DFT results

Calculations on swedenborgite Be<sub>4</sub>NaSbO<sub>7</sub> with r2SCAN meta-GGA yield a rms displacement along one axis at 298 K (Na) of 0.133 Å, a rms displacement along one axis at 298 K (Be) of 0.066 Å, a rms displacement along one axis at 298 K (Sb) of 0.047 Å and a rms displacement along one axis at 298 K (O) of 0.070 Å.

Calculations on trigonal Bi<sub>2</sub>BaO<sub>6</sub> (P-31m, trigonal) with r2SCAN meta-GGA yield a rms displacement along one axis at 298 K (Ba) of 0.106 Å, a rms displacement along one axis at 298 K (Bi) of 0.084 Å and a rms displacement along one axis at 298 K (O) of 0.111 Å.

Calculations on cubic Cr<sub>2</sub>MgTe<sub>4</sub> (Fd-3m, cubic) with r2SCAN+rVV10 yield a rms displacement along one axis at 298 K (Mg) of 0.110 Å, a rms displacement along one axis at 298 K (Cr) of 0.094 Å and a rms displacement along one axis at 298 K (Te) of 0.098 Å.

Calculations on monoclinic Mg<sub>5</sub>CaS<sub>6</sub> (C2/m, monoclinic) with r2SCAN meta-GGA yield a rms displacement along one axis at 298 K (Ca) of 0.084 Å, a rms displacement along one axis at 298 K (Mg) of 0.098 Å and a rms displacement along one axis at 298 K (S) of 0.083 Å.

With r2SCAN meta-GGA, we obtain for orthorhombic Ta<sub>2</sub>S (Pbcm, orthorhombic) a rms displacement along one axis at 298 K (Ta) of 0.060 Å and a rms displacement along one axis at 298 K (S) of 0.071 Å.

With r2SCAN meta-GGA, we obtain for cotunnite-type strontium hydride a rms displacement along one axis at 298 K (Sr) of 0.097 Å and a rms displacement along one axis at 298 K (H) of 0.167 Å.

Calculations on tetragonal MgAg<sub>2</sub>GeTe<sub>4</sub> (I-42m, tetragonal) with r2SCAN+rVV10 yield a rms displacement along one axis at 298 K (Ag) of 0.195 Å, a rms displacement along one axis at 298 K (Mg) of 0.157 Å, a rms displacement along one axis at 298 K (Ge) of 0.122 Å and a rms displacement along one axis at 298 K (Te) of 0.144 Å.

With r2SCAN meta-GGA, we obtain for rhombohedral Zn<sub>4</sub>KAsP<sub>2</sub> (R-3m, rhombohedral) a rms displacement along one axis at 298 K (K) of 0.132 Å, a rms displacement along one axis at 298 K (Zn) of 0.134 Å, a rms displacement along one axis at 298 K (As) of 0.121 Å and a rms displacement along one axis at 298 K (P) of 0.105 Å.

With r2SCAN meta-GGA, we obtain for LiNbO2 (P63/mmc) a rms displacement along one axis at 298 K (Li) of 0.113 Å, a rms displacement along one axis at 298 K (Nb) of 0.046 Å and a rms displacement along one axis at 298 K (O) of 0.063 Å.

With r2SCAN meta-GGA, we obtain for orthorhombic neodymium oxyfluoride (Pnma, orthorhombic) a rms displacement along one axis at 298 K (Nd) of 0.070 Å, a rms displacement along one axis at 298 K (O) of 0.081 Å and a rms displacement along one axis at 298 K (F) of 0.115 Å.

With r2SCAN meta-GGA, we obtain for Li3Sc3ZrSe8 (R-3m) a rms displacement along one axis at 298 K (Li) of 0.186 Å, a rms displacement along one axis at 298 K (Sc) of 0.097 Å, a rms displacement along one axis at 298 K (Zr) of 0.102 Å and a rms displacement along one axis at 298 K (Se) of 0.093 Å.

With r2SCAN meta-GGA, we obtain for chlorosodalite (Al<sub>3</sub>Na<sub>4</sub>Si<sub>3</sub>O<sub>12</sub>Cl) a rms displacement along one axis at 298 K (Na) of 0.128 Å, a rms displacement along one axis at 298 K (Al) of 0.079 Å, a rms displacement along one axis at 298 K (Si) of 0.076 Å, a rms displacement along one axis at 298 K (O) of 0.102 Å and a rms displacement along one axis at 298 K (Cl) of 0.146 Å.

With r2SCAN meta-GGA, we obtain for Tb2SnS5 (Pbam) a rms displacement along one axis at 298 K (Tb) of 0.082 Å, a rms displacement along one axis at 298 K (Sn) of 0.079 Å and a rms displacement along one axis at 298 K (S) of 0.082 Å.

With r2SCAN+U, we obtain for triclinic VSc<sub>2</sub>O<sub>5</sub> (P1, triclinic) a rms displacement along one axis at 298 K (Sc) of 0.071 Å, a rms displacement along one axis at 298 K (V) of 0.062 Å and a rms displacement along one axis at 298 K (O) of 0.078 Å.

With r2SCAN meta-GGA, we obtain for Ag2AlBO4 (I-4) a rms displacement along one axis at 298 K (Ag) of 0.111 Å, a rms displacement along one axis at 298 K (Al) of 0.071 Å, a rms displacement along one axis at 298 K (B) of 0.076 Å and a rms displacement along one axis at 298 K (O) of 0.089 Å.

Calculations on orthorhombic potassium oxalate (Pbam, orthorhombic) with r2SCAN meta-GGA yield a rms displacement along one axis at 298 K (K) of 0.138 Å, a rms displacement along one axis at 298 K (C) of 0.113 Å and a rms displacement along one axis at 298 K (O) of 0.151 Å.

With r2SCAN meta-GGA, we obtain for orthorhombic Cu<sub>2</sub>CaO<sub>3</sub> (Pmmn, orthorhombic) a rms displacement along one axis at 298 K (Ca) of 0.098 Å, a rms displacement along one axis at 298 K (Cu) of 0.092 Å and a rms displacement along one axis at 298 K (O) of 0.102 Å.

With r2SCAN+rVV10, we obtain for orthorhombic CdSmCsSe<sub>3</sub> (Cmcm, orthorhombic) a rms displacement along one axis at 298 K (Cs) of 0.158 Å, a rms displacement along one axis at 298 K (Sm) of 0.106 Å, a rms displacement along one axis at 298 K (Cd) of 0.122 Å and a rms displacement along one axis at 298 K (Se) of 0.110 Å.

With r2SCAN+rVV10, we obtain for triclinic RePCl<sub>9</sub> (P-1, triclinic) a rms displacement along one axis at 298 K (Re) of 0.128 Å, a rms displacement along one axis at 298 K (P) of 0.142 Å and a rms displacement along one axis at 298 K (Cl) of 0.166 Å.

Calculations on tetragonal GaCoGe (P4/nmm, tetragonal) with r2SCAN meta-GGA yield a rms displacement along one axis at 298 K (Co) of 0.072 Å, a rms displacement along one axis at 298 K (Ga) of 0.076 Å and a rms displacement along one axis at 298 K (Ge) of 0.070 Å.

Calculations on YAl3O6 (C2/c) with r2SCAN meta-GGA yield a rms displacement along one axis at 298 K (Y) of 0.062 Å, a rms displacement along one axis at 298 K (Al) of 0.060 Å and a rms displacement along one axis at 298 K (O) of 0.071 Å.

With r2SCAN+U, we obtain for monoclinic FeSr<sub>2</sub>F<sub>6</sub> (P2<sub>1</sub>/c, monoclinic) a rms displacement along one axis at 298 K (Sr) of 0.103 Å, a rms displacement along one axis at 298 K (Fe) of 0.100 Å and a rms displacement along one axis at 298 K (F) of 0.121 Å.

Calculations on trigonal Ni<sub>2</sub>CaF<sub>6</sub> (P-31m, trigonal) with r2SCAN+U yield a rms displacement along one axis at 298 K (Ca) of 0.087 Å, a rms displacement along one axis at 298 K (Ni) of 0.084 Å and a rms displacement along one axis at 298 K (F) of 0.108 Å.

With r2SCAN+rVV10, we obtain for monoclinic Ba<sub>2</sub>HOAt (C2/m, monoclinic) a rms displacement along one axis at 298 K (Ba) of 0.115 Å, a rms displacement along one axis at 298 K (O) of 0.121 Å, a rms displacement along one axis at 298 K (H) of 0.178 Å and a rms displacement along one axis at 298 K (At) of 0.143 Å.